Simulation summary

compound  case  method  remark  ¹¹⁵In C_Q [MHz]
low-density a-InGaZnO4 model with ρ = 5.53 g·cm⁻³  In atom (bonded to 5 O; 2.68 Å from the defect) at an O vacancy holding two H (charge +2; as one H on metal and a hydroxyl; the missing O was bonded to 1 In, 1 Ga and 1 Zn; nearest metals Zn at 1.9 Å, In at 2.1 Å, Ga at 2.7 Å, Zn at 3.4 Å and Zn at 3.4 Å)  LAK on r2SCAN geometries  such values missed their lab check, which had only other elements; a learned potential made the glass  380